transition-state theory on RPBE with rev-vdW-DF2's prefactor gives a lone H ad-atom directly on RuAl(110), with no layer in between (remark: the same calculation in r2SCAN+rVV10 missed its lab check on barriers) a Γ_hop per path in the second easiest direction at 25 °C of 150 s⁻¹, a Γ_hop per path in the second easiest direction at 100 °C of 24000 s⁻¹, a Γ_hop per path in the second easiest direction at 250 °C of 7.9e+06 s⁻¹ and a Γ_hop per path in the second easiest direction at 400 °C of 2e+08 s⁻¹.